Relaxed structures from a DFT study of these cases, among others:
- the reaction 1/2 N2(g) → N(surface) on initially bare Nb(110), after adsorbing 1.1 N per nm²
- the reaction N(g) → N(surface) on initially bare Nb(110), after adsorbing 1.1 N per nm²
- the reaction NH3(g) → N(surface) + 3/2 H2(g) on initially bare Nb(110), after adsorbing 1.1 N per nm²
- the removal of one surface atom as Nb(g) on initially bare Nb(110), after adsorbing 1.1 N per nm²
- the removal of one surface atom as Nb(g) on bare Nb(110)
- the reaction 1/2 N2(g) → N(surface) on initially bare Nb(110), after adsorbing 3.3 N per nm²
- the reaction N(g) → N(surface) on initially bare Nb(110), after adsorbing 3.3 N per nm²
- the reaction NH3(g) → N(surface) + 3/2 H2(g) on initially bare Nb(110), after adsorbing 3.3 N per nm²

They can include metastable forms and reference structures, such as a clean host or a free molecule. Learned potentials proposed many of the starting structures, and made any amorphous part.

The surface at one coverage (NNb60), relaxed in r2SCAN+rVV10 with the first 24 atoms held:
61
Lattice="10.925 0 0 -3.9727 8.4274 0 0 0 29" pbc="T T F"
Nb 1.49 0.702 2
Nb 6.952 0.702 2
Nb -0.993 2.107 2
Nb 4.469 2.107 2
Nb 1.986 3.511 2
Nb 7.449 3.511 2
Nb -0.497 4.916 2
Nb 4.966 4.916 2
Nb -2.98 6.321 2
Nb 2.483 6.321 2
Nb 0 7.725 2
Nb 5.463 7.725 2
Nb 0 0 4.329
Nb 5.463 0 4.329
Nb 2.979 1.405 4.329
Nb 8.442 1.405 4.329
Nb 0.497 2.809 4.329
Nb 5.959 2.809 4.329
Nb -1.986 4.214 4.329
Nb 3.476 4.214 4.329
Nb 0.993 5.618 4.329
Nb 6.456 5.618 4.329
Nb -1.49 7.023 4.329
Nb 3.973 7.023 4.329
Nb 1.489 0.703 6.637
Nb 4.474 2.11 6.646
Nb 9.924 2.102 6.644
Nb 1.994 3.517 6.644
Nb 7.444 3.509 6.646
Nb -0.497 4.916 6.637
Nb 7.937 6.317 6.642
Nb 0.008 7.729 6.642
Nb 6.944 0.722 6.673
Nb 4.975 4.897 6.673
Nb 2.509 6.334 6.665
Nb 5.436 7.712 6.666
Nb 2.907 1.372 8.919
Nb -1.914 4.247 8.919
Nb 5.455 0.011 9
Nb 8.438 1.418 9
Nb 0.497 2.81 8.955
Nb 3.48 4.201 9
Nb 1.035 5.638 8.964
Nb 6.463 5.607 9
Nb -1.49 7.023 8.955
Nb 6.91 8.408 8.964
Nb 5.959 2.809 9.069
Nb 3.973 7.023 9.073
Nb 1.395 0.658 11.226
Nb 6.906 0.803 11.207
Nb -0.946 2.054 11.243
Nb 1.939 3.564 11.242
Nb 5.012 4.816 11.207
Nb -0.403 4.961 11.226
Nb -2.993 6.39 11.24
Nb 0.012 7.655 11.241
Nb 4.135 1.948 11.286
Nb 7.783 3.669 11.285
Nb 2.487 6.323 11.287
Nb 5.458 7.723 11.287
N 5.958 2.81 11.444

The surface at one coverage (N3Nb60), relaxed in r2SCAN+rVV10 with the first 24 atoms held:
63
Lattice="10.925 0 0 -3.9727 8.4274 0 0 0 29" pbc="T T F"
Nb 1.49 0.702 2
Nb 6.952 0.702 2
Nb -0.993 2.107 2
Nb 4.469 2.107 2
Nb 1.986 3.511 2
Nb 7.449 3.511 2
Nb -0.497 4.916 2
Nb 4.966 4.916 2
Nb -2.98 6.321 2
Nb 2.483 6.321 2
Nb 0 7.725 2
Nb 5.463 7.725 2
Nb 0 0 4.329
Nb 5.463 0 4.329
Nb 2.979 1.405 4.329
Nb 8.442 1.405 4.329
Nb 0.497 2.809 4.329
Nb 5.959 2.809 4.329
Nb -1.986 4.214 4.329
Nb 3.476 4.214 4.329
Nb 0.993 5.618 4.329
Nb 6.456 5.618 4.329
Nb -1.49 7.023 4.329
Nb 3.973 7.023 4.329
Nb 6.915 0.683 6.641
Nb -0.972 2.118 6.614
Nb 7.438 3.502 6.613
Nb 4.946 4.905 6.634
Nb -2.962 6.33 6.623
Nb 5.45 7.721 6.613
Nb 1.516 0.72 6.653
Nb 4.444 2.114 6.686
Nb 1.988 3.513 6.699
Nb -0.467 4.927 6.653
Nb 2.473 6.295 6.686
Nb 0.013 7.731 6.713
Nb 8.401 1.385 8.899
Nb 5.981 2.823 8.92
Nb 8.911 4.187 8.871
Nb 6.525 5.65 8.865
Nb 3.998 7.028 8.92
Nb 6.913 8.424 8.872
Nb 0.461 2.792 8.98
Nb -1.468 7.033 8.992
Nb 2.962 1.416 9.129
Nb 3.502 4.225 9.107
Nb 0.99 5.596 9.13
Nb 1.481 8.422 9.077
Nb 9.823 2.055 11.233
Nb 7.475 3.39 11.228
Nb 5.386 7.823 11.228
Nb 1.134 0.529 11.318
Nb 6.953 0.702 11.329
Nb 4.656 2.337 11.304
Nb 1.811 3.428 11.338
Nb -0.857 4.751 11.318
Nb 5.457 5.148 11.329
Nb 2.779 6.317 11.305
Nb -2.884 6.367 11.258
Nb -0.031 7.71 11.288
N 2.937 1.351 11.467
N 3.649 4.294 11.479
N 0.924 5.618 11.468

The surface at one coverage (N4Nb60), relaxed in r2SCAN+rVV10 with the first 24 atoms held:
64
Lattice="10.925 0 0 -3.9727 8.4274 0 0 0 29" pbc="T T F"
Nb 1.49 0.702 2
Nb 6.952 0.702 2
Nb -0.993 2.107 2
Nb 4.469 2.107 2
Nb 1.986 3.511 2
Nb 7.449 3.511 2
Nb -0.497 4.916 2
Nb 4.966 4.916 2
Nb -2.98 6.321 2
Nb 2.483 6.321 2
Nb 0 7.725 2
Nb 5.463 7.725 2
Nb 0 0 4.329
Nb 5.463 0 4.329
Nb 2.979 1.405 4.329
Nb 8.442 1.405 4.329
Nb 0.497 2.809 4.329
Nb 5.959 2.809 4.329
Nb -1.986 4.214 4.329
Nb 3.476 4.214 4.329
Nb 0.993 5.618 4.329
Nb 6.456 5.618 4.329
Nb -1.49 7.023 4.329
Nb 3.973 7.023 4.329
Nb 2.364 6.506 6.505
Nb -0.921 2.084 6.631
Nb 7.476 3.473 6.635
Nb 7.96 6.275 6.64
Nb 5.48 7.696 6.63
Nb 1.529 0.66 6.676
Nb 6.955 0.735 6.664
Nb 4.476 2.079 6.726
Nb -0.461 4.896 6.662
Nb 4.888 4.88 6.718
Nb -0.043 7.753 6.729
Nb 2.046 3.537 6.776
N 3.011 5.171 7.893
Nb 8.468 1.324 8.942
Nb 8.977 4.12 8.899
Nb 6.545 5.558 8.925
Nb 3.992 6.899 8.947
Nb 6.929 8.335 8.911
Nb 0.53 2.706 9.018
Nb 6.058 2.725 9.001
Nb -1.442 6.948 9.027
Nb 1.137 5.503 9.134
Nb 1.529 8.359 9.117
Nb 3.016 1.293 9.214
Nb 3.639 4.006 9.406
Nb 9.9 1.98 11.271
Nb 7.558 3.301 11.278
Nb -0.779 4.654 11.338
Nb -2.832 6.275 11.288
Nb 0.05 7.572 11.324
Nb 5.444 7.731 11.282
Nb 1.197 0.428 11.358
Nb 7.041 0.583 11.379
Nb 4.755 2.165 11.447
Nb 1.879 3.318 11.435
Nb 2.872 6.21 11.407
Nb 5.544 5.019 11.456
N 1.01 5.51 11.475
N 3.017 1.204 11.555
N 3.736 4.167 11.695

The surface at one coverage (N6Nb60), relaxed in r2SCAN+rVV10 with the first 24 atoms held:
66
Lattice="10.925 0 0 -3.9727 8.4274 0 0 0 29" pbc="T T F"
Nb 1.49 0.702 2
Nb 6.952 0.702 2
Nb -0.993 2.107 2
Nb 4.469 2.107 2
Nb 1.986 3.511 2
Nb 7.449 3.511 2
Nb -0.497 4.916 2
Nb 4.966 4.916 2
Nb -2.98 6.321 2
Nb 2.483 6.321 2
Nb 0 7.725 2
Nb 5.463 7.725 2
Nb 0 0 4.329
Nb 5.463 0 4.329
Nb 2.979 1.405 4.329
Nb 8.442 1.405 4.329
Nb 0.497 2.809 4.329
Nb 5.959 2.809 4.329
Nb -1.986 4.214 4.329
Nb 3.476 4.214 4.329
Nb 0.993 5.618 4.329
Nb 6.456 5.618 4.329
Nb -1.49 7.023 4.329
Nb 3.973 7.023 4.329
Nb 6.949 0.721 6.647
Nb -0.977 2.115 6.637
Nb 4.454 2.099 6.637
Nb 7.453 3.493 6.647
Nb -0.5 4.935 6.647
Nb 2.499 6.329 6.637
Nb 7.93 6.313 6.637
Nb 0.004 7.706 6.647
Nb 1.493 0.691 6.662
Nb 1.984 3.523 6.662
Nb 4.969 4.905 6.662
Nb 5.46 7.736 6.662
Nb 0.001 0 8.947
Nb 5.463 0 8.924
Nb -1.986 4.214 8.925
Nb 3.477 4.214 8.946
Nb 2.949 1.355 8.974
Nb 8.489 1.459 9.035
Nb 5.914 2.755 9.036
Nb 0.529 2.86 8.973
Nb 6.425 5.569 8.973
Nb 1.04 5.673 9.035
Nb -1.535 6.969 9.036
Nb 4.005 7.073 8.973
Nb 1.546 0.408 11.287
Nb 6.711 0.772 11.282
Nb 7.692 3.443 11.282
Nb 1.932 3.807 11.287
Nb 5.022 4.622 11.287
Nb -0.738 4.986 11.282
Nb 0.243 7.657 11.281
Nb 5.408 8.021 11.287
N 8.599 1.551 11.454
Nb 3.923 1.924 11.52
Nb -0.445 2.291 11.519
N 5.804 2.664 11.453
N 1.15 5.765 11.454
Nb 7.399 6.138 11.52
Nb 3.032 6.505 11.52
N -1.644 6.877 11.453
N 1.739 2.108 12.291
N 5.216 6.321 12.291

The surface at one coverage (N9Nb60), relaxed in r2SCAN+rVV10 with the first 24 atoms held:
69
Lattice="10.925 0 0 -3.9727 8.4274 0 0 0 29" pbc="T T F"
Nb 1.49 0.702 2
Nb 6.952 0.702 2
Nb -0.993 2.107 2
Nb 4.469 2.107 2
Nb 1.986 3.511 2
Nb 7.449 3.511 2
Nb -0.497 4.916 2
Nb 4.966 4.916 2
Nb -2.98 6.321 2
Nb 2.483 6.321 2
Nb 0 7.725 2
Nb 5.463 7.725 2
Nb 0 0 4.329
Nb 5.463 0 4.329
Nb 2.979 1.405 4.329
Nb 8.442 1.405 4.329
Nb 0.497 2.809 4.329
Nb 5.959 2.809 4.329
Nb -1.986 4.214 4.329
Nb 3.476 4.214 4.329
Nb 0.993 5.618 4.329
Nb 6.456 5.618 4.329
Nb -1.49 7.023 4.329
Nb 3.973 7.023 4.329
Nb 4.866 5.054 6.448
Nb -0.614 5.008 6.537
Nb 2.456 6.327 6.645
Nb 0.001 7.708 6.64
Nb 1.54 0.644 6.735
Nb 7.04 0.677 6.74
Nb 4.588 2.112 6.706
Nb 1.921 3.429 6.733
Nb 7.428 3.464 6.747
Nb 7.923 6.345 6.676
Nb 5.489 7.736 6.684
Nb -0.881 2.096 6.852
N 5.55 3.696 7.866
N 0.065 3.659 8.004
Nb 6.302 5.524 8.836
Nb 3.606 3.988 8.923
Nb 0.918 5.443 8.864
Nb 3.151 1.195 9.01
Nb 3.843 6.851 9.046
Nb 1.544 8.328 8.97
Nb -1.458 6.894 9.122
Nb 8.565 1.215 9.162
Nb -1.895 4.035 9.177
Nb 6.999 8.243 9.196
Nb 6.195 2.64 9.482
Nb 0.852 2.585 9.609
N 7.131 4.336 10.353
Nb 2.422 5.155 11.305
Nb 7.721 6.094 11.296
Nb 0.595 7.517 11.319
N 2.748 7.171 11.421
Nb 4.926 7.19 11.436
Nb 1.788 0.344 11.543
Nb 6.897 0.772 11.496
Nb 9.998 1.498 11.526
Nb 3.994 2.077 11.509
Nb 5.191 4.476 11.465
Nb -0.458 4.817 11.457
N -1.303 6.814 11.584
N 6.827 7.982 11.576
N 6.038 2.564 11.927
Nb 8.012 3.381 12.002
N 3.143 3.658 12.497
N -0.878 3.23 12.714
Nb 1.269 2.888 12.751

The surface at one coverage (N12Nb60), relaxed in r2SCAN+rVV10 with the first 24 atoms held:
72
Lattice="10.925 0 0 -3.9727 8.4274 0 0 0 29" pbc="T T F"
Nb 1.49 0.702 2
Nb 6.952 0.702 2
Nb -0.993 2.107 2
Nb 4.469 2.107 2
Nb 1.986 3.511 2
Nb 7.449 3.511 2
Nb -0.497 4.916 2
Nb 4.966 4.916 2
Nb -2.98 6.321 2
Nb 2.483 6.321 2
Nb 0 7.725 2
Nb 5.463 7.725 2
Nb 0 0 4.329
Nb 5.463 0 4.329
Nb 2.979 1.405 4.329
Nb 8.442 1.405 4.329
Nb 0.497 2.809 4.329
Nb 5.959 2.809 4.329
Nb -1.986 4.214 4.329
Nb 3.476 4.214 4.329
Nb 0.993 5.618 4.329
Nb 6.456 5.618 4.329
Nb -1.49 7.023 4.329
Nb 3.973 7.023 4.329
Nb 1.432 0.788 6.536
Nb 4.908 5.001 6.536
Nb 6.925 0.774 6.58
Nb -0.524 4.988 6.58
Nb 4.535 2.102 6.745
Nb 7.462 3.443 6.726
Nb -2.914 6.315 6.745
Nb 0.013 7.657 6.726
Nb -0.943 2.096 6.795
Nb 1.971 3.466 6.774
Nb 2.534 6.31 6.795
Nb 5.447 7.68 6.774
N 5.548 3.62 7.915
N -1.901 7.834 7.915
N 0.106 3.669 8.002
N 3.582 7.883 8.002
Nb 3.156 0.964 8.964
Nb 6.632 5.178 8.964
Nb 8.599 1.092 9.178
Nb 3.671 3.85 9.154
Nb -1.751 3.957 9.191
Nb 1.15 5.305 9.178
Nb -3.778 8.063 9.154
Nb 1.725 8.17 9.191
Nb 0.785 2.397 9.414
Nb 6.215 2.469 9.439
Nb 4.261 6.61 9.414
Nb -1.234 6.683 9.439
N 2.615 2.246 10.488
N 6.092 6.46 10.488
Nb 1.907 0.364 11.538
Nb 5.383 4.578 11.538
Nb 7.09 0.687 11.577
Nb 4.349 1.972 11.601
Nb -0.359 4.901 11.577
Nb 7.825 6.186 11.601
Nb -0.683 1.496 11.694
N 6.313 2.656 11.72
Nb 2.793 5.71 11.694
N -1.136 6.87 11.72
Nb 8.192 3.4 11.805
Nb 0.744 7.614 11.805
Nb 1.694 3.137 12.126
Nb 5.171 7.35 12.126
N 3.617 3.858 12.362
N 7.093 8.072 12.362
N -0.544 3.226 12.645
N 2.933 7.44 12.645

The surface at one coverage (N18Nb60), relaxed in r2SCAN+rVV10 with the first 24 atoms held:
78
Lattice="10.925 0 0 -3.9727 8.4274 0 0 0 29" pbc="T T F"
Nb 1.49 0.702 2
Nb 6.952 0.702 2
Nb -0.993 2.107 2
Nb 4.469 2.107 2
Nb 1.986 3.511 2
Nb 7.449 3.511 2
Nb -0.497 4.916 2
Nb 4.966 4.916 2
Nb -2.98 6.321 2
Nb 2.483 6.321 2
Nb 0 7.725 2
Nb 5.463 7.725 2
Nb 0 0 4.329
Nb 5.463 0 4.329
Nb 2.979 1.405 4.329
Nb 8.442 1.405 4.329
Nb 0.497 2.809 4.329
Nb 5.959 2.809 4.329
Nb -1.986 4.214 4.329
Nb 3.476 4.214 4.329
Nb 0.993 5.618 4.329
Nb 6.456 5.618 4.329
Nb -1.49 7.023 4.329
Nb 3.973 7.023 4.329
Nb 1.507 0.658 6.555
Nb 4.494 2.053 6.552
Nb 7.471 3.469 6.555
Nb -0.479 4.872 6.555
Nb 2.508 6.267 6.552
Nb 5.485 7.683 6.555
Nb 6.946 0.727 6.818
Nb -1.008 2.137 6.83
Nb 1.971 3.531 6.819
Nb 4.959 4.94 6.818
Nb -2.994 6.351 6.83
Nb -0.016 7.745 6.819
N 8.827 0.579 8.019
N 0.888 1.986 8.019
N 3.873 3.371 8.002
N 6.841 4.793 8.019
N -1.099 6.2 8.019
N 1.887 7.584 8.002
Nb -0.152 0.322 9.041
Nb 2.836 1.712 9.036
Nb 5.812 3.116 9.036
Nb -2.139 4.536 9.041
Nb 0.85 5.926 9.036
Nb 3.826 7.329 9.036
Nb 5.316 0.311 9.569
Nb 8.275 1.723 9.615
Nb 0.356 3.14 9.615
Nb 3.329 4.524 9.569
Nb 6.289 5.937 9.615
Nb -1.63 7.354 9.615
N 3.382 0.557 10.713
N 6.356 1.96 10.713
N -1.608 3.412 10.731
N 1.395 4.77 10.713
N 4.37 6.173 10.713
N -3.595 7.626 10.731
Nb 1.393 0.968 11.564
Nb 4.388 2.278 11.624
Nb 7.306 3.756 11.564
Nb -0.594 5.182 11.564
Nb 2.401 6.492 11.624
Nb 5.32 7.969 11.564
Nb 6.909 0.915 12.394
Nb -1.16 2.46 12.444
Nb 1.849 3.68 12.394
Nb 4.923 5.129 12.394
Nb -3.146 6.674 12.444
Nb -0.137 7.894 12.394
N 3.787 3.554 13.02
N 1.801 7.768 13.02
N 7.895 2.466 13.142
N 0.026 3.907 13.143
N 5.908 6.679 13.142
N -1.96 8.12 13.143
